Within transition-state theory on optB88-vdW//r²SCAN+rVV10 (no better than guessing on published processes), the initial uptake of MoCl5 after the inhibitor bis(dimethylamino)dimethylsilane (100 Pa; a layer with a one-molecule gap in each cell wherever it stays) on bare W(110) versus amorphous Si3N4 with 4.3 NH2 and 4.3 NH per nm² (precursor at 10 Pa) (remark: r2SCAN+rVV10 missed its lab check on sticking probabilities; first steps on ideal surfaces, not a film's selectivity; one patch of a glass that a learned potential made; the slab has a lower form; this approach missed its lab check on selectivity; uptake on Si3N4 may be too high; uptake on W(110) may be too high) is found to have a decadic logarithm of the uptake rate ratio r(W(110))/r(Si3N4) at 250 °C of 0.0, a decadic logarithm of the uptake rate ratio r(W(110))/r(Si3N4) at 400 °C of 0.0 and a decadic logarithm of the uptake rate ratio r(W(110))/r(Si3N4) at 550 °C of 0.4.